Computed values

[HSE06@PBE] SiGe₂N₄ in P2₁/m, monoclinic: calculated energy band gap = 4.42 eV
[r2SCAN+SOC] NbWMo2S8 in Imm2, -0.5% biaxial strain in the (010) plane: calculated energy band gap = 0.00 eV
[DFT-PBE] Sn₂P in I4₁/amd, tetragonal: calculated energy band gap = 0.00 eV
[HSE06@PBE] Li₇NbO₆ in R3, rhombohedral: calculated energy band gap = 5.82 eV